r2SCAN+U predicts that TiF3 in C2/c has a μ_0M_s of 0.21 T.
DFT (r2SCAN) gives La2MgCSb in P4/mmm an unscreened Drude ħω_p of 3.48 eV, a smallest principal value of unscreened ħω_p of 3.11 eV, a position of the lowest plasmon resonance of 10.90 eV, a solar energy absorption of an opaque layer of 59 %, a visible light transmission (VLT) through a 10 nm film of 40 % and an energy width ΔE of the hyperbolic window of 0.00 eV.
hybrid DFT (HSE06) gives Mn2Cr3O12 in P21/c a calculated electronic band gap of 2.38 eV.
DFT (r2SCAN) predicts that the 119Sn Mössbauer spectrum of Ni9Sn2S2 in I-4m2 has an isomer shift at Sn nuclei (CaSnO3 or SnO2 standard) of 1.35 mm/s, a Sn quadrupole splitting of 0.10 mm/s, a Vzz at the Sn nucleus of -1.10 ×10²¹ V/m² and an asymmetry parameter of the electric field gradient at Sn of 0.86.
DFT (r2SCAN) gives La2Rh5Si2 in P4/mmm a shortest Rh–Si distance of 2.33 Å and a shortest La–Rh distance of 2.96 Å.
DFT (r2SCAN) gives Nb3IrPt2 in P4/mmm a plasma frequency ωp of 6.27 eV, a root mean square (RMS) electron velocity on the Fermi surface of 6.29 ×10⁵ m/s, a ρλ of 8.29 ×10⁻¹⁶ Ω m², a minimum unscreened plasma frequency of 4.68 eV, a max. plasma freq. of 6.93 eV and a product of resistivity and electron mean free path along the most favourable axis of 6.70 ×10⁻¹⁶ Ω m².
DFT (r2SCAN) predicts that Ba2TaVS6 in C2/m has a Ba 5p orbital occupancy per atom of 6.0, a Ba 5p-band center vs. VBM (occupied states) of -12.79 eV, a Ta 5d orbital occupancy per atom of 3.6, a V 3d orbital occupancy per atom of 3.7, a V 3d-band center vs. VBM (occupied states) of -2.16 eV and a S 3p orbital occupancy per atom of 4.9.
r2SCAN+U gives CaCoO3 in C2/c a net spin moment of 0.00 Bohr magnetons per atom.
DFT (r2SCAN) predicts that ScPd6Ge in Amm2 has an interband part of Im ε(ω) at a photon energy of 3 eV of 14 and an interband part of Im ε(ω) at a photon energy of 5 eV of 7.7.
r2SCAN+U gives Mg6ZnCrO8 in P4/mmm a volume per atom of 9.5 A^3/atom.
DFT (r2SCAN) gives SrIr4In8 in I4/mmm a reflectance dip wavelength of 440 nm and a R at the reflectance dip of 35 %.
r2SCAN+U predicts that Ba3MnGe2O8 in P-3m1 has an average spin moment per Mn atom including induced moments of 5 μB.